Task: estimate the RPBE on r2SCAN geometries result for one impact of a neutral 25 eV Ar atom on (2×1)-reconstructed silicon (100) surface with one hydrogen atom bonded to each dimer atom (incident along the normal, on a line that passes 0.35 Å from H 1.4 Å above the top and 0.28 Å from Si at the top, slab at 0 K) (remark: not checked against measurements; a longer run might end differently; one trajectory, not a mean).
Answer: ΔE from the pre-impact slab and free projectile to the relaxed slab and everything that left it, at rest 2.54 eV